Computed values

| formula | space group | measured | theory | result |
|---|---|---|---|---|
| elpasolite LuNaCs₂F₆ | - | - | HSE | heat of formation -3.44 eV/atom |
| geikielite (TiMgO₃) | R3̄, no. 148 | formation enthalpy -1576.2 kJ/mol | r2SCANh | heat of formation -3.27 eV/atom |
| SbAs₃S₆ | P1, no. 1 | - | r2SCAN+D4 | total magnetic moment per atom 0.00 μ_B/atom |
| ScRhB | P-62m | - | r²SCAN | total magnetic moment per atom 0.00 μ_B/atom |
| HfMnCsAsS₂ | Cmcm, no. 63 | - | r2SCAN+rVV10 | computed VBM–CBM gap 0.63 eV |
| Co₅Li₄O₉ | C2/m, no. 12 | - | r2SCAN+U | density ρ 5.19 g cm⁻³; energy above the lowest-energy combination of other phases 52 meV per atom; electronic density of states at the Fermi level N(E_F) 0.08 per eV per atom |
| PdNaF₆ | R3̄, no. 148 | - | r2SCAN+rVV10 | total magnetic moment per atom 0.12 μ_B/atom |
| MoRa₃O₆ | P1̄, no. 2 | - | r²SCAN | volume 17.6 A^3/atom |